First-principles data

monoclinic BiSb (No. 11) (-2% uniaxial deformation along [001]) was studied in PBE+D3, where its uniaxial stress, positive in tension equals -1.869 GPa.
MoSeTe (P63mc) was studied in HSE06@PBE, where its calculated smallest direct gap equals 1.769 eV.
Within PBEsol, trigonal BaHgO2 (No. 152) is found to have a density of 7.873 g/cm³, a mean distance to the nearest neighbour of 2.159 Å, a lattice constant a of 6.021 Å, a lattice constant c of 7.454 Å and a mean distance from the Hg site to its 4 nearest neighbours of 2.282 Å.
Within PBE, tetragonal Pb2ZrTiO6 (No. 123) (at a pressure of 3 GPa) is found to have a change in volume of -1.780 %.
cubic NiCu7 (No. 225) (+1% biaxial strain parallel to (001)) was studied in PBEsol, where its volume equals 11.3 Å³ per atom.
trigonal CdZn3S4 (No. 156) (+1.5% biaxial strain in (10-10), no Poisson relaxation) was studied in LDA, where its energy relative to the unstrained cell equals 4.967 meV/atom and its mean in-plane stress, positive in tension equals 2.540 GPa.
trigonal Mg3Cd2Zn3O8 (No. 156) (-3% uniaxial deformation along [1-100]) was studied in PBE+D3, where its calculated smallest direct gap equals 0.646 eV.
tetragonal CaNaO2 (No. 123) was studied in SevenNet-0 (machine-learned potential) (remark: without LO-TO splitting), where its highest zone-center phonon frequency equals 312 cm⁻¹.
hexagonal Au2BiSn (No. 187) was studied in PBEsol, where its formation energy equals -0.12 eV per atom.
cubic HfPtSi (No. 216) (+2% biaxial strain in (110), no Poisson relaxation) was studied in GW (G₀W₀@PBE), where its calculated smallest direct gap equals 1.973 eV.
tetragonal Li2NbSe2 (No. 115) (keeping the Li2CrSe2 lattice) was studied in PBEsol, where its density of states within about 0.2 eV of the Fermi level equals 1.046 states/eV per atom.
Within PBEsol, L12 NbZn3 (No. 221) is found to have a density of states within about 0.2 eV of the Fermi level of 0.340 states/eV per atom, a mean Fermi velocity of 5.559 10⁵ m/s, a shear modulus (Hill average) of 82.14 GPa, a Young's modulus (Hill average) of 206.3 GPa, an elastic constant C11 of 220.2 GPa and an elastic constant C12 of 101.0 GPa.
GeHfO4 (Cmmm) was studied in revPBE (remark: without LO-TO splitting), where its highest zone-center phonon frequency equals 755 cm⁻¹.
orthorhombic TlInSeTe (No. 46) (+2% biaxial strain parallel to (010)) was studied in PBEsol, where its volume equals 29.9 Å³ per atom.
Within r2SCAN, cubic LiReO4 (No. 227) (remark: doubtful) is found to have a mean electron effective mass of 3.77 electron masses.
A 2D sheet of InSbTe3 (uniaxial strain ε_xx = -2%, x ∥ shortest lattice vector) was studied in PBEsol (remark: doubtful: the cells may differ in a second way, such as a distortion that only some of them made, so their differences needn't come from the stated change), where its ionization potential equals 4.85 eV.